According to r2SCAN meta-GGA, Y2Pt3Cu14 (#166) has a volume of 14.3 Å³ per atom.